First-principles data

Sb grain-boundary diffusion in fcc Rh along the Σ5 (310)[001] symmetric tilt boundary by r²SCAN (remark: this method missed its lab check) -> sum of migration energy along [1-30] and any defect formation energy 1.70 eV